1. zinc-blende aluminum phosphide, W dopant on an Al site (W_Al), 1 × 10^20 defects per cm^3, each with charge +1 and 2 unpaired electrons, no phonon scattering by free carriers: HSE06 (partly with r2SCAN force constants) + T-matrix and Boltzmann transport (remark: the same calculation in r2SCAN missed its lab check on dopants that give free carriers; the defect's scattering is probably a little low; leaves out scattering by the defect's spin or reorientation) average rate of phonon scattering by defects at 1 THz from bond-stiffness changes alone 0.038 ns⁻¹, average rate of phonon scattering by defects at 1.5 THz from bond-stiffness changes alone 0.21 ns⁻¹, average rate of phonon scattering by defects at 2 THz from bond-stiffness changes alone 0.77 ns⁻¹, average rate of phonon scattering by defects at 3 THz from bond-stiffness changes alone 5.2 ns⁻¹, average rate of phonon scattering by defects at 4 THz from bond-stiffness changes alone 20 ns⁻¹, average rate of phonon scattering by defects at 6 THz from bond-stiffness changes alone 31 ns⁻¹
2. In-Ga-Zn oxide (amorphous, 2:2:1 metal atomic ratio), O atom (bonded to 3 In; 2.62 Å from the defect) at interstitial H (charge -1; as H on metal; nearest metals In at 1.9 Å, In at 1.9 Å, Zn at 3.0 Å, Ga at 3.3 Å and In at 3.4 Å): DFT-r2SCAN (remark: not checked against measurements; a learned potential made the glass; usually not the lowest form at this charge; without the cell's charged background, about 0.2 eV higher per unit of positive charge; with the core hole its sign may differ) initial-state ΔBE(O 1s) vs. the O mean in the defect-free film -0.43 eV, O 1s binding energy shift in the initial-state approximation, relative to the same atom without the defect -0.20 eV
3. monoclinic Y:ZrO2 (space group P21/c) with 12.5% Y on the cation sublattice, 3.12% compensating vacancies on the O sublattice and sequential dopant filling of adjacent cation layers perpendicular to the polar phase's c axis, Zr28Y4O62 supercell, cell shape and volume relaxed to zero stress: HSE06 on r2SCAN+rVV10 geometries (remark: not checked against measurements) calculated band gap Eg (counting any defect levels) 5.1 eV
4. B2 LuHg, r2SCAN-optimized geometry: DFT-r2SCAN ballistic conductance per unit area across the (001) plane 0.541 ×10¹⁵ S/m², ballistic conductance per unit area across the (110) plane 0.639 ×10¹⁵ S/m², ballistic conductance per unit area across the (111) plane 0.681 ×10¹⁵ S/m²